{"compound": "Mg2HgCdS4", "space_group": "I-42m, tetragonal", "system": "point defect V_Mg", "method": "r2SCAN with HSE06 band edges", "remark": "further charges may be stable", "zero phonon line (electron capture at charge -1) [eV]": 1.13, "relaxation energy (electron capture at charge -1) [eV]": 0.70, "mean phonon energy (electron capture at charge -1) [meV]": 22, "lower bound on the Huang Rhys factor (electron capture at charge -1)": 31.1, "classical barrier to nonradiative capture (electron capture at charge -1) [eV]": 0.07}
{"compound": "rhombohedral LaAlO3", "system": "vacancy-assisted diffusion of substitutional N on O sites, charge state +1", "method": "HSE06", "remark": "this method missed its lab check", "migration barrier (in all three dimensions) [eV]": 1.21}